First-principles data

r2SCAN with semicore states gives an O atom (bonded to 3 In and 1 Zn at 2.04 to 2.20 Å) in low-density a-InGaZnO$_4$ model with ρ = 4.75 g·cm⁻³ (defect-free, quenched sample 5) (remark: such values missed their lab check; a learned potential made the glass) a ¹⁷O quadrupolar coupling constant C_Q of -1.06 MHz. r2SCAN meta-GGA gives an O atom (bonded to 2 In, 1 Ga and 1 Zn; 3.63 Å from the defect) at interstitial H (charge -1; as H on metal; nearest metals Ga at 1.8 Å, In at 2.0 Å, Zn at 2.4 Å, In at 2.5 Å and Ga at 2.8 Å) in amorphous In-Ga-Zn oxide (In:Ga:Zn = 3:2:1) (remark: such values missed their lab check; a learned potential made the glass; usually not the lowest form at this charge; includes a lasting rearrangement of the glass; the sign means little, as η is near 1) a ¹⁷O quadrupolar coupling constant C_Q of -1.70 MHz and an electric field gradient asymmetry parameter of 0.96. transition-state theory on optB88-vdW//r2SCAN+rVV10 gives tricarbonyl(trimethylenemethane)ruthenium adsorbed on a full inhibitor layer of hexanethiol (bound by HexSH → C6H13S* + ½ H2; 5.6 per nm²), less one molecule per cell, on clean TiN(100) surface (1.78 nm² cell) (remark: not checked against measurements; its electronic state is in doubt; with estimated vibrations) a common logarithm of k$_{des}$ in s⁻¹ for the molecularly adsorbed species leaving intact at 150 °C of 9.8, a common logarithm of k$_{des}$ in s⁻¹ for the molecularly adsorbed species leaving intact at 250 °C of 11.3 and a common logarithm of k$_{des}$ in s⁻¹ for the molecularly adsorbed species leaving intact at 350 °C of 12.3. r2SCAN+rVV10 predicts that a C atom (in C3H8HfN; bonded to 2 H, N and C) of the adsorbed product of the step O-H* + (O)2Hf(NEtMe)2* → (O)3Hf(NEtMe)* + HNEtMe (earlier: Hf(NEtMe)4 binds at O-H and loses NEtMe as HNEtMe, then the grafted group loses NEtMe as HNEtMe to another O-H) on SiO$_2$ (amorphous, 4.1 surface OH per nm²) (coverage 0.69 per nm²) (remark: one small patch, and a learned potential made the glass; the surface is metastable, as it has a lower form; the product may have lower forms) has a bond distance R(C–H) of 1.10 Å, a bond distance R(C–N) of 1.46 Å, a C–C bond length of 1.52 Å and a height above the topmost non-hydrogen atom of the adsorbate-free surface of 2.8 Å. r2SCAN+rVV10 predicts that the reaction Si(nPr)(OMe)3 → Si(nPr)(OMe)2* + OMe* (Si(nPr)(OMe)3 = trimethoxy(propyl)silane) on clean (111) surface of platinum (1.07 nm² cell) (remark: its electronic state is in doubt) has a Bader charge on the reacting Si atom in the transition state of 2.89 e and a Bader charge on the reacting O atom in the transition state of -1.06 e. harmonic transition-state theory on rev-vdW-DF2 predicts that the reaction NH2N* → NHN* + H* on Ni(111) (remark: this method missed its lab check on barriers) has a log10 of the forward rate coefficient in s⁻¹ at 200 °C of 1.9, a log10 of the forward rate coefficient in s⁻¹ at 300 °C of 3.7, a log10 of the forward rate coefficient in s⁻¹ at 400 °C of 5.1 and a base-10 logarithm of the per-site reverse rate constant in s⁻¹ at 300 °C and unit coverages of 3.8. optB88-vdW//rev-vdW-DF2 gives CH$_3$CHCH* on Si-terminated Mo$_5$Si$_3$(110) (remark: the same calculation in rev-vdW-DF2 missed its lab check) a formation energy referenced to gas-phase CH$_4$ and H$_2$ of 2.04 eV. r2SCAN+rVV10 gives a 5-layer stack of H-MoTe2 in AbA CaC AbA CaC AbA stacking (sites lettered from the bottom, anions in capitals) a lattice constant (fixed at the monolayer value) of 3.536 Å.